Task: estimate the r²SCAN+rVV10 result for the reaction HfI4 → HfI3* + I* at a full inhibitor layer of butylphosphonic acid (bound by BuPO3H2 → PC4H10O3* + ½ H2; 5.7 per nm²), less one molecule per cell, on bare Ru(0001) (1.57 nm² cell) (remark: not checked against measurements; from a constrained structure, not a true saddle; includes a rearrangement of the surface; the inhibitors move aside, over an unknown barrier; the reference layer relaxed to a lower form; the top may be a constrained point on the way into the layer).
Answer: apparent activation energy relative to the separated reactants 1.55 eV and change in transition-state energy due to the inhibitor (inhibited − uninhibited, most favorable site on each) 7.12 eV

Q: What does rev-vdW-DF2//r²SCAN+rVV10 give for the reaction O-[C6H11]* + HfCp(NMe2)3 → O-Hf(C5H5)(NMe2)2* + [C6H11]NMe2 (HfCp(NMe2)3 = (cyclopentadienyl)tris(dimethylamido)hafnium) at a full inhibitor layer of 3-hexyne (bound by hexyne + H* → C6H11*; 2.5 per nm²), less one molecule per cell, on a-HfO2 with an OH site density of 6.7 sites/nm² (1.19 nm² cell) (remark: not checked against measurements; an unconfirmed saddle; one patch of a glass that a learned potential made)?
A: The apparent activation energy relative to the separated reactants is 0.69 eV and the reaction barrier from the adsorbed state is 1.67 eV.

Task: estimate the r²SCAN+rVV10 result for the reaction [C11H19O2]* + Ru(tmm)(CO)3 → [C11H19O2]Ru(tmm)(CO)2* + CO (Ru(tmm)(CO)3 = tricarbonyl(trimethylenemethane)ruthenium) at a full inhibitor layer of 2,2,6,6-tetramethyl-3,5-heptanedione (enol) (bound by Hthd + OH* → C11H19O2* + H2O; 1.4 per nm²), less one molecule per cell, on a-SiO2 with an OH site density of 4.1 sites/nm² (1.45 nm² cell) (remark: not checked against measurements; from a constrained structure, not a true saddle; one patch of a glass that a learned potential made; the slab has a lower form).
Answer: apparent activation energy relative to the separated reactants 3.40 eV and reaction barrier from the adsorbed state 4.22 eV

Task: estimate the rev-vdW-DF2//r²SCAN+rVV10 result for the reaction [C4H10O3P]H* + HfI4 → [C4H10O3P]HfI3* + HI at a full inhibitor layer of butylphosphonic acid (bound by BuPO3H2 → PC4H10O3* + ½ H2; 5.4 per nm²) on W(110) (clean surface) (1.48 nm² cell) (remark: not checked against measurements; from a constrained structure, not a true saddle).
Answer: apparent activation energy relative to the separated reactants 3.92 eV and reaction barrier from the adsorbed state 4.49 eV

Q: What does optB88-vdW//r²SCAN+rVV10 give for the reaction Ru(tmm)(CO)3 → Ru(tmm)(CO)2* + CO (Ru(tmm)(CO)3 = tricarbonyl(trimethylenemethane)ruthenium) at a full inhibitor layer of bis(dimethylamino)dimethylsilane (bound by SiMe2(NMe2)2 + H* → SiC4H12N* + C2H7N; 1.8 per nm²), less one molecule per cell, on a-Al2O3 with an OH site density of 7.2 sites/nm² (1.11 nm² cell) (remark: not checked against measurements; an unconfirmed saddle; one patch of a glass that a learned potential made; the slab has a lower form)?
A: The apparent activation energy relative to the separated reactants is 0.57 eV, the reaction barrier from the adsorbed state is 1.54 eV and the change in transition-state energy due to the inhibitor (inhibited − uninhibited, most favorable site on each) is 0.00 eV.

Q: What does ωB97M-V//r²SCAN+rVV10 give for the reaction N-H* + RuCp2 → N-Ru(C5H5)* + CpH (RuCp2 = bis(cyclopentadienyl)ruthenium) at a full inhibitor layer of acetic acid (bound by AcOH + NH2* → C2H3O2* + NH3; 4.3 per nm²), less one molecule per cell, on NH2/NH-terminated amorphous Si3N4 (4.3 NH2/nm², 4.3 NH/nm²) (1.16 nm² cell) (remark: not checked against measurements; its edge-sharing tetrahedra may be unusually reactive; one patch of a glass that a learned potential made; the slab has a lower form)?
A: The apparent activation energy relative to the separated reactants is 2.75 eV, the reaction barrier from the adsorbed state is 3.73 eV, the change in transition-state energy due to the inhibitor (inhibited − uninhibited, most favorable site on each) is 0.62 eV, the reaction energy from the separated reactants to the adsorbed products is 1.85 eV and the ΔE_rxn (separated reactants → separated products) is 2.45 eV.

Q: What does r²SCAN+rVV10 give for the reaction [C6H6N]* + RuCp2 → C5H5* + [C6H6N]Ru(C5H5) (RuCp2 = bis(cyclopentadienyl)ruthenium) at a full inhibitor layer of aniline (bound by aniline → C6H6N* + ½ H2; 5.4 per nm²), less one molecule per cell, on Cu(111) (clean surface) (1.48 nm² cell) (remark: not checked against measurements; a higher saddle may lie on the way; a lower path may exist; an inhibitor lifts off the surface, over an unknown barrier; from a constrained structure, not a true saddle)?
A: The apparent activation energy relative to the separated reactants is 3.41 eV and the reaction barrier from the adsorbed state is 4.01 eV.

Task: estimate the PBE0-D3(BJ) on r²SCAN+rVV10 geometries result for the reaction Si-O + H2O → Si-OH + H-O of one molecule with one Si-O bond in amorphous CaMgSi2O6 (at one 1.62 Å bond picked as typical, with the attacked Si bonded to 4 O, and the leaving O to 1 Si and 2 Ca at angles of 94° and 108° to the bond) (remark: barely checked against measurements; a learned potential made the glass; other bonds change too; probably about 0.2 eV too low, to judge by coupled cluster on molecules; the search is unsure in glasses with a metal; the highest of 2 saddles; a higher saddle may lie on the way).
Answer: TS energy (relative to the isolated molecule and bare glass) 1.08 eV